PBEsol ΔSCF on HSE06 geometries gives an O atom (bonded to 1 Si at 1.63 Å and 2 Hf at 2.08 to 2.22 Å; 4.7 Å from the defect's centre; 1.0 Å into the amorphous HfO2 from the interface) at an O vacancy (charge -2; 3.1 Å into the amorphous SiO2 from the interface) in a stack of amorphous SiO2 with an amorphous HfO2 overlayer (remark: atoms' shifts narrowly missed their lab check; one small model of the interface) a core-level O 1s binding-energy shift (relative to the mean line inside the amorphous HfO2 without the defect) of 0.26 eV, an initial-state part of the O 1s shift (relative to the mean line inside the amorphous HfO2 without the defect) of -0.26 eV and a final-state (screening) part of the O 1s shift (relative to the mean line inside the amorphous HfO2 without the defect) of 0.52 eV.